Computed values

RhCo2PdO6 (R3, #146) was studied in DFT (r2SCAN), where its magnetic moment per atom equals 0.3 Bohr magnetons per atom.

Within DFT-PBEsol, Zr_{V} in VSiSb (P4/nmm, #129) (substitution level 1/8) is found to have a N(E) within ~0.4 eV of E_F of 0.336 states/eV per atom.

Within DFT (r2SCAN), Al3Zn (C2/m, #12) is found to have a lattice parameter a of 4.883 Å, a b-axis lattice constant of 2.815 Å and a unit-cell edge length c of 9.211 Å.

In the lab, undoped GaAgTe2 (chalcopyrite, I-42d) shows a band gap of 1.31 eV (300 K, direct). Nb_{Ag} in chalcopyrite GaAgTe2 (Nb doping level: 25%) was studied in hybrid DFT (HSE06), where its theoretical widest DOS gap near the Fermi level E_F equals 0.346 eV and its theoretical E_gap (HOMO-LUMO) equals 0.157 eV.